- ScPd3Au (Cmmm, No. 65): phonons alone in r2SCAN, at 300 K electron mean free path λ at room temperature (r2SCAN) 24.2 nm